cuprite (dicopper oxide) (uniaxial strain ε = +3% along [111]) was studied in rigid-ion Morse (force field), where its energy relative to the unstrained structure equals 1.881 meV per atom and its σ (uniaxial, tension positive) equals 1.538 GPa. Within HSE06, gold monobromide (space group P42/ncm) ((001) plane strained biaxially by +2.4%, remaining dimensions unchanged) is found to have a calculated lowest direct bandgap of 2.346 eV. Within LDA, GeSiO4 (space group Cmmm) (+4.5% shear strain between [001] and [010]) (remark: without LO-TO splitting) is found to have a highest optical phonon frequency at Γ of 896 1/cm. CdZnO2 (space group P3m1) (+2.25% biaxial strain in the (0001) plane) was studied in LDA, where its lowest zone-centre optic mode frequency (negative when imaginary) equals 55.41 1/cm. Ge2SbGaTe5 (space group P3m1) (P3m1 ordering, 30% unlike pairs) was studied in LDA, where its ΔHf equals -0.11 eV per atom. Within PET-MAD-S 1.6 (machine-learned potential), Ba2ZnSb2 (space group Ibam) ((001) in-plane biaxial strain of -1%) is found to have an energy relative to the unstrained structure of 1.733 meV per atom and an average of the two in-plane principal stresses (tension taken as positive) of -0.796 GPa. LaCu4Ni (space group Cmmm) was studied in revPBE, where its calculated band gap Eg equals 0.00 eV. A two-dimensional (2D) nanosheet of CdBrI (under an in-plane biaxial strain of +0.8%) was studied in WC, where its energy relative to the unstrained structure equals 0.732 meV per atom and its avg. in-plane σ2D (tension > 0) equals 0.289 N/m. Within PBE, Zn6SeS2Te3 (space group P31m) ((0001) plane strained biaxially by +1.6%, remaining dimensions unchanged) is found to have a calculated band gap Eg of 0.40 eV. Within LDA, RuCo2NiSi8 (space group Cm) (+6.75% shear strain between [001] and [010]) is found to have a N(E) within ~0.4 eV of EF of 0.358 states/eV per atom. AgCuIn (space group P3m1) was studied in PBE, where its N(E) within ~0.2 eV of EF equals 0.272 states/eV per atom and its average band velocity magnitude at EF equals 10.86 10⁵ m/s. MgGeHf2O6 (space group R3) was studied in TPSS, where its electron effective mass equals 1.68 m0.